Computed values

crystal	symmetry	system	functional	remark	result
cubic BAs	F-43m	+2.25% shear strain between [001] and [110]	PBEsol	-	ΔE vs. the undeformed cell 3.203 meV atom⁻¹; shear stress τ 3.346 GPa
Be10ZnCdO12	P1	+3% biaxial strain in the (010) plane	PBE	-	ΔE vs. the undeformed cell 14.11 meV atom⁻¹; direction-averaged in-plane stress σip (positive for tension) 9.026 GPa
CsBiRe2O8	P-3m1, trigonal	-3% biaxial strain in the (0001) plane	PET-OMAD-S (machine-learned potential)	-	ΔE vs. the undeformed cell 3.492 meV atom⁻¹; direction-averaged in-plane stress σip (positive for tension) -0.745 GPa
wurtzite aluminum monophosphide	-	-3.6% biaxial strain in the (11-20) plane	r²SCAN	-	ΔE vs. the undeformed cell 30.57 meV atom⁻¹; direction-averaged in-plane stress σip (positive for tension) -6.569 GPa
cesium manganese triiodide	P6_3/mmc, hexagonal	-1.2% biaxial strain in the (0001) plane	CHGNet 0.3.0 (machine-learned potential)	-	ΔE vs. the undeformed cell 0.695 meV atom⁻¹; direction-averaged in-plane stress σip (positive for tension) -0.215 GPa
ordered Cd0.5Zn0.5S	P-4m2, tetragonal	-4.5% uniaxial strain along [100], other dimensions held	Stillinger-Weber (force field)	-	ΔE vs. the undeformed cell 18.41 meV atom⁻¹; σ (uniaxial, tension positive) -5.743 GPa
ordered TiSi0.625Ge0.375	P2/m, monoclinic	+4.5% biaxial strain in the (001) plane	PET-MAD-S 1.6 (machine-learned potential)	-	ΔE vs. the undeformed cell 26.26 meV atom⁻¹; direction-averaged in-plane stress σip (positive for tension) 5.648 GPa
ε-iron monosilicide	P2_13, cubic	+2% biaxial strain in the (111) plane, other dimensions held	TPSS	-	ΔE vs. the undeformed cell 15.08 meV atom⁻¹; direction-averaged in-plane stress σip (positive for tension) 10.81 GPa
AlB7N8	Cm	+3% biaxial strain in the (001) plane	PBE	-	ΔE vs. the undeformed cell 28.30 meV atom⁻¹; direction-averaged in-plane stress σip (positive for tension) 22.39 GPa
WRuO4	Cmmm, orthorhombic	+2.4% biaxial strain in the (001) plane	PET-MAD-S 1.6 (machine-learned potential)	-	ΔE vs. the undeformed cell 12.56 meV atom⁻¹; direction-averaged in-plane stress σip (positive for tension) 8.171 GPa
Sn2GeTe3	P-3m1	-1.2% uniaxial strain along [1-100]	LDA	-	ΔE vs. the undeformed cell 0.466 meV atom⁻¹; σ (uniaxial, tension positive) -0.566 GPa
TiPdSi2	Pmc2_1, orthorhombic	-2% biaxial strain in the (010) plane	PET-MAD-S 1.6 (machine-learned potential)	-	ΔE vs. the undeformed cell 5.205 meV atom⁻¹; direction-averaged in-plane stress σip (positive for tension) -3.082 GPa
ordered Ga0.125Al0.875	Cmmm, orthorhombic	-1% uniaxial strain along [010]	PBEsol	doubtful: the k-mesh, or the interpolation on it, may be too coarse	ΔE vs. the undeformed cell 0.312 meV atom⁻¹; σ (uniaxial, tension positive) -0.864 GPa
GeSe2	-	sheet, +1.6% biaxial strain in its plane	r²SCAN	-	ΔE vs. the undeformed cell 5.913 meV atom⁻¹; average in-plane stress (tensile positive) 1.583 N/m
ordered LiTa0.5Nb0.5O3	R-3, rhombohedral	+1% uniaxial strain along [11-20]	PBEsol	-	ΔE vs. the undeformed cell 0.616 meV atom⁻¹; σ (uniaxial, tension positive) 2.191 GPa
SnSi2Ge3	I-4m2, tetragonal	+3% biaxial strain in the (001) plane, other dimensions held	PET-OMat-S (machine-learned potential)	-	ΔE vs. the undeformed cell 17.54 meV atom⁻¹; direction-averaged in-plane stress σip (positive for tension) 3.579 GPa
Al6Se5S	-	isolated sheet, +2% biaxial strain in its plane	PBEsol	-	ΔE vs. the undeformed cell 6.240 meV atom⁻¹; average in-plane stress (tensile positive) 1.774 N/m
Co5Ni	P2/m, monoclinic	+1.5% biaxial strain in the (001) plane, other dimensions held	CHGNet 0.3.0 (machine-learned potential)	-	ΔE vs. the undeformed cell 4.684 meV atom⁻¹; direction-averaged in-plane stress σip (positive for tension) 4.943 GPa
ordered Mg0.5Zn0.5O	P3m1, trigonal	-1.5% biaxial strain in the (0001) plane	rigid-ion Morse (force field)	-	ΔE vs. the undeformed cell 2.742 meV atom⁻¹; direction-averaged in-plane stress σip (positive for tension) -2.581 GPa
La2Zr2O7	Fd-3m	-1% uniaxial strain along [110]	PBEsol	-	ΔE vs. the undeformed cell 1.103 meV atom⁻¹; σ (uniaxial, tension positive) -2.342 GPa
MoTe2	-	sheet, +1.5% uniaxial strain in its plane, at right angles to a shortest lattice vector, other dimensions held	LDA	-	ΔE vs. the undeformed cell 2.921 meV atom⁻¹; in-plane uniaxial stress (+ tensile, − compressive) 1.570 N/m
ordered Pb3SnSe1.5Te2.5	Amm2, orthorhombic	-1% biaxial strain in the (001) plane	PET-OMat-S (machine-learned potential)	-	ΔE vs. the undeformed cell 2.238 meV atom⁻¹; direction-averaged in-plane stress σip (positive for tension) -1.110 GPa
MgSn5O6	Cm, monoclinic	+2.4% uniaxial strain along [010]	CHGNet 0.3.0 (machine-learned potential)	-	ΔE vs. the undeformed cell 3.048 meV atom⁻¹; σ (uniaxial, tension positive) 2.034 GPa
AlBN2	P3m1, trigonal	-4.5% biaxial strain in the (0001) plane, other dimensions held	PBEsol	-	ΔE vs. the undeformed cell 71.54 meV atom⁻¹; direction-averaged in-plane stress σip (positive for tension) -34.14 GPa